Calculated properties

ordered MoS₀.₂₅Se₁.₇₅ (P3m1), -0.5% biaxial strain in the (0001) plane / LDA / hole mass (harmonic mean over directions): 1.120 m_e
Ga₂AlAs₃ (Cm) / AM05 / hole mass (harmonic mean over directions): 0.086 m_e
ordered LiTa₀.₅Nb₀.₅O₃ (R3̄), -2.4% uniaxial strain along [0001] / LDA (remark: doubtful) / hole mass (harmonic mean over directions): 1.608 m_e
CdSnGe₂O₇ (C2), +2% uniaxial strain along [100], other dimensions held / r2SCAN / hole mass (harmonic mean over directions): 2.466 m_e / energy relative to the unstrained cell: 3.091 meV/atom / uniaxial stress, positive in tension: 4.273 GPa
Al2NP (P-4m2) / PBE / hole mass (harmonic mean over directions): 0.490 m_e / shear modulus (Hill average): 64.00 GPa / Young's modulus (Hill average): 163.3 GPa / elastic constant C11: 227.6 GPa / elastic constant C12: 65.00 GPa
Al4TeSe2S (P3m1), +1.5% shear strain between [1-100] and [11-20] / PBE+D3(BJ) / hole mass (harmonic mean over directions): 0.314 m_e / energy relative to the unstrained cell: 0.590 meV/atom / shear stress: 0.502 GPa
Pb2ZrTiO6 (Pmm2) / LDA+U (remark: doubtful) / hole mass (harmonic mean over directions): 0.538 m_e
SrAl₂ZrO₆ (I4̄2m) / r2SCAN / hole mass (harmonic mean over directions): 1.009 m_e